Calculations on a Zr atom (in Cl2Zr; bonded to 2 Cl, and to 3 N of the surface) of reacted ZrCl4 (split into Cl2Zr (on N and Si) and 2 × Cl (on Si)) on bare β-Si3N4(10-10) (coverage 0.76 per nm²) with r2SCAN on r2SCAN+rVV10 geometries (remark: other products may be lower; less sure, as electrons probably drifted into a level that the hole pulls down) yield a final-state partial charge on Zr from Bader analysis, including the charge of the core hole of 2.12 e and a core-hole-induced increase in the adsorbate's Bader electron count (overestimates CT) of 0.92. With r2SCAN on r2SCAN+rVV10 geometries, we obtain for a surface Zr atom (bonded to 6 O, and to N of the adsorbate; 1.1 Å below the adsorbate-free surface's top heavy atom; one of 4 alike) beside the adsorbed product of the step Hf(NMe2)3* → Hf(NMe2)2* + NMe2* (earlier: Hf(NMe2)4 dissociates at its bond to NMe2) on bare (1̄11) surface of monoclinic ZrO₂ (areal coverage of 0.75 per square nanometer) (remark: the product may have lower forms) a Bader effective charge of zirconium in the ground state of 2.61 e, a final-state partial charge on Zr from Bader analysis, including the charge of the core hole of 2.62 e and an initial-state Zr 3d5/2 CLS range over like atoms (max − min) of 0.33 eV. With r2SCAN, we obtain for Zr migration by the vacancy mechanism in MoC (P-6m2) (on Mo's site, paired with a vacancy of Mo) a Bader charge of Zr in the lowest-energy configuration of 1.87 e, a magnetic moment of Zr in the lowest-energy state of 0 Bohr magnetons, a defect-induced volume change upon relaxation, lowest-energy state of 3.2 Å3, a shortest Zr-C distance in the lowest-energy state of 2.23 Å and a shortest Zr-Mo distance in the lowest-energy state of 2.83 Å. Calculations on Zr migration by the vacancy mechanism in WC (P-6m2) (on W's site, paired with a vacancy of W) with r2SCAN yield a Bader atomic charge of zirconium in the transition-state configuration of 1.87 e, a Zr magnetic moment at the saddle point of 0 Bohr magnetons, a transition-state relaxation volume of 5.3 Å3, a shortest Zr–C separation in the transition-state geometry of 2.23 Å and a shortest Zr–W separation in the transition-state geometry of 2.85 Å. Calculations on a complex of In replacing Hf and Zr replacing Hf in monoclinic hafnia (P2₁/c) (charge -1, atom: Zr with 7 O at 2.01 to 2.28 Å, part of the defect) with r2SCAN yield a ground-state partial charge on zirconium from Bader analysis of 2.65 e. With r2SCAN, we obtain for a complex of Ga replacing Hf and Ga replacing Hf in HZO (Pc) (polar orthorhombic phase, alternating Hf/Zr (001) layers, charge state -2) a q_Bader(Zr) for one atom 3.3 Å from the defect center of 2.67 e, a q_Bader(O) for one atom 3.5 Å from the defect center of -1.32 e, a q_Bader(O) for one atom 3.6 Å from the defect center of -1.27 e, a q_Bader(O) for one atom 3.7 Å from the defect center of -1.32 e, a q_Bader(O) for one atom 3.8 Å from the defect center of -1.31 e and a q_Bader(Hf) for one atom 4.3 Å from the defect center of 2.65 e. Calculations on one Zr atom on free-standing monolayer GaS with one S vacancy in the upper face (where it lands from above) with r2SCAN+rVV10 yield a net atomic charge of Zr from Bader analysis of 1.35 e, a Hirshfeld spin moment of Zr of 0.00 Bohr magnetons, a M_tot of 0.0 Bohr magnetons, a minimum Zr–Ga separation of 2.60 Å and a minimum Zr–S separation of 2.62 Å.